{"compound": "rhombohedral silver gold oxide Ag3AuO2", "space_group": "R-3m, #166", "method": "r2SCAN", "hole mass (harmonic mean over directions) [m_e]": 0.484}